| formula | space group | case | functional | remark | result |
|---|---|---|---|---|---|
| AlAs | - | arsenic vacancy defect, total magnetization (μB): 1 for q = +2, 0 for q = +1 | HISS | one charge is never the lowest (negative U); other motions may carry the capture; such barriers missed their lab check, and real ones can be far lower | Marcus electron-capture barrier, q = +2 0.52 eV |
| Si | - | substitutional selenium impurity paired with a substitutional gallium impurity, total magnetization (μB): 0 for q = +1, 1 for q = 0 | r2SCAN | depends on the cell's size; such barriers missed their lab check, and real ones can be far lower | Marcus electron-capture barrier, q = +1 0.11 eV; Eb,p (classical, CC diagram, q = 0 before capture) 2.00 eV |
| monoclinic Ga2O3 | - | gallium vacancy defect paired with zirconium substituting for gallium, Ga sites with 4 O at avg. 1.84 Å and 6 O at avg. 2.00 Å, spin moment 1 μB for charge -1 and 0 μB for charge -2, metastable state at charges -1 and -2 | HISS | one charge is never the lowest (negative U); the host also self-traps holes; such barriers missed their lab check, and real ones can be far lower | Marcus hole-capture barrier, q = -2 0.33 eV |
| 4H-SiC | - | carbon vacancy defect paired with phosphorus substituting for silicon, at the hexagonal Si site and the quasi-cubic C site, total magnetic moment 0 μB (charge +3) and 1 μB (charge +2), metastable state of charge +2 | HISS | the pair isn't bound at some charges; such barriers missed their lab check, and real ones can be far lower | Marcus electron-capture barrier, q = +3 1.80 eV; Eb,p (classical, CC diagram, q = +2 before capture) 0.06 eV; Marcus hole-capture barrier, q = +2 0.05 eV |
| bixbyite Y2O3 | - | aluminum substituting for yttrium, on Y bonded to 6 O at 2.28 Å on average, magnetization 1 μB per cell at charge +1 and 0 μB per cell at charge 0 | HISS | the host also self-traps holes; such barriers missed their lab check, and real ones can be far lower | Marcus hole-capture barrier, q = 0 0.00 eV |
| tetragonal SrTiO3 | No. 140 | osmium substituting for titanium, total magnetization (μB): 3 for q = +1, 2 for q = 0 | HSE06 | the carrier changes its orbital on the way; depends on the cell's size; may include a distortion of the host itself; such barriers missed their lab check, and real ones can be far lower | Marcus electron-capture barrier, q = +1 0.00 eV; Eb,p (classical, CC diagram, q = 0 before capture) 0.94 eV; Marcus hole-capture barrier, q = 0 0.93 eV |
| beta-Si3N4 | P63/m | vacancy of Si next to interstitial H, net spin 0 μB at charge +1 and 1 μB at charge 0, in a metastable form at charge 0 | r2SCAN | the same atoms are lower as another defect; the spin is unsure; other motions may carry the capture; such barriers missed their lab check, and real ones can be far lower | Marcus electron-capture barrier, q = +1 1.56 eV |
| baddeleyite-type HfO2 | - | silicon substituting for hafnium paired with niobium substituting for hafnium, total magnetization (μB): 0 for q = +1, 1 for q = 0 | DD-r2SCAN | such barriers missed their lab check, and real ones can be far lower | Marcus electron-capture barrier, q = +1 0.37 eV |